Computed values

SiO2 (space group C2/c, no. 15), -1.5% isotropic strain within the (001) plane; non-SCC DFTB (tight binding); E_strain 1.412 meV atom⁻¹; ⟨σ∥⟩ (tension positive) -1.078 GPa
AgIn (space group Pm-3m, no. 221); PBE; DOS within ~0.2 eV of EF 0.406 states/eV per atom; Fermi velocity averaged over the Fermi surface 11.78 10⁵ m/s; elastic tensor component C11 48.12 GPa; elastic tensor component C12 60.18 GPa; elastic tensor component C44 0.15 GPa